CdZnTe2 (P3m1) by PET-OMat-S+D3(BJ) (machine-learned potential) -> frequency of the lowest Γ-point optical mode (negative values denote imaginary frequencies) 28.74 cm⁻¹
Bi2Sb2Se3Te3 (Cm), external pressure of 1.5 GPa by PBE+D3(BJ) -> frequency of the lowest Γ-point optical mode (negative values denote imaginary frequencies) 34.36 cm⁻¹
ScInO3 (R32) by SevenNet-l3i5 (machine-learned potential) -> frequency of the lowest Γ-point optical mode (negative values denote imaginary frequencies) 148.8 cm⁻¹
Sn2SSe (R-3m), -2% biaxial strain in the (10-10) plane by DFT-LDA -> frequency of the lowest Γ-point optical mode (negative values denote imaginary frequencies) -37.16 cm⁻¹
open-framework silicon (Si24), (001) biaxial strain, ε = -2.25% by SCC-DFTB (tight binding) -> frequency of the lowest Γ-point optical mode (negative values denote imaginary frequencies) 61.26 cm⁻¹
WMo3N4 (C2/m) by PET-MAD-S 1.6 (machine-learned potential) -> frequency of the lowest Γ-point optical mode (negative values denote imaginary frequencies) -189.2 cm⁻¹
TlCaF3 (Pm-3m), on the lattice of CsCaF3 by r²SCAN -> frequency of the lowest Γ-point optical mode (negative values denote imaginary frequencies) -57.18 cm⁻¹
NbMoN2 (P-6m2), external pressure of 10 GPa by GGA-PBEsol -> frequency of the lowest Γ-point optical mode (negative values denote imaginary frequencies) 195.3 cm⁻¹
YPbPI2 (P-6m2), external pressure of 6 GPa by PET-OMAD-S+D3(BJ) (machine-learned potential) -> frequency of the lowest Γ-point optical mode (negative values denote imaginary frequencies) -193.7 cm⁻¹
scandium aluminate (I4/mcm) by GGA-PBE -> frequency of the lowest Γ-point optical mode (negative values denote imaginary frequencies) -283.2 cm⁻¹
Li2CuAs (Fm-3m) by PET-MAD-S 1.6 (machine-learned potential) -> frequency of the lowest Γ-point optical mode (negative values denote imaginary frequencies) -56.08 cm⁻¹
KCu3VS4 (P-43m) by revPBE -> frequency of the lowest Γ-point optical mode (negative values denote imaginary frequencies) 65.35 cm⁻¹
Ge3SiO8 (R-3), (0001) biaxial strain, ε = -1.2% by GGA-PBEsol -> frequency of the lowest Γ-point optical mode (negative values denote imaginary frequencies) 175.6 cm⁻¹, orientationally averaged electronic relative permittivity ε_r,∞ 5.020, zero-frequency electronic refractive index (directional average) 2.240
HfVSi4 (Amm2) by SevenNet-0 (machine-learned potential) -> frequency of the lowest Γ-point optical mode (negative values denote imaginary frequencies) 101.4 cm⁻¹
Cs3KAg2As2 (Pm) by GGA-PBE -> frequency of the lowest Γ-point optical mode (negative values denote imaginary frequencies) 36.49 cm⁻¹
magnesium silicon nitride (R-3m) by GGA-PBEsol -> frequency of the lowest Γ-point optical mode (negative values denote imaginary frequencies) 281.8 cm⁻¹, orientationally averaged electronic relative permittivity ε_r,∞ 5.207
Ti4In2BO (P-3m1) by MACE-MPA-0 (machine-learned potential) -> frequency of the lowest Γ-point optical mode (negative values denote imaginary frequencies) 60.31 cm⁻¹
GeSnO3 (Amm2), external pressure of 2.5 GPa by PET-OMat-S (machine-learned potential) -> frequency of the lowest Γ-point optical mode (negative values denote imaginary frequencies) -216.6 cm⁻¹
CdHg3Se4 (P-43m) by GGA-PBEsol -> frequency of the lowest Γ-point optical mode (negative values denote imaginary frequencies) 16.10 cm⁻¹
PtNi2 (I4/mmm) by EAM (force field) -> frequency of the lowest Γ-point optical mode (negative values denote imaginary frequencies) 125.5 cm⁻¹
hexagonal nickel(II) telluride, uniaxial strain ∥ [0001]: -3% by GGA-PBEsol -> frequency of the lowest Γ-point optical mode (negative values denote imaginary frequencies) 90.09 cm⁻¹
ScInAlN3 (I4mm) by PET-MAD-S 1.6+D3(BJ) (machine-learned potential) -> frequency of the lowest Γ-point optical mode (negative values denote imaginary frequencies) -145.2 cm⁻¹
Sr3Zr2HfO9 (P-3m1) by MACE-MPA-0 (machine-learned potential) -> frequency of the lowest Γ-point optical mode (negative values denote imaginary frequencies) -133.1 cm⁻¹
SnGe4Pb (P3m1) by GGA-PBE -> frequency of the lowest Γ-point optical mode (negative values denote imaginary frequencies) 37.10 cm⁻¹